Calculations on S on O's site next to Ti on Hf's site in monoclinic HfO2 [P21/c] (charge 0, on the O site with 4 Hf at 2.14 to 2.25 Å) with r²SCAN yield a Bader charge on a single O atom at 2.1 Å from the defect centre of -1.25 e, a net Bader charge of one oxygen atom located 2.4 Å from the center of the defect, for the lower-valued of 2 kinds of site there of -1.32 e, a partial charge q from Bader analysis of one O atom 2.4 Å away from the defect center, the higher in signed value of 2 types there of -1.22 e, a Bader charge on a single O atom at 2.5 Å from the defect centre of -1.31 e, a Bader charge on a single O atom at 2.6 Å from the defect centre of -1.33 e and a Bader charge on a single O atom at 3.0 Å from the defect centre of -1.23 e.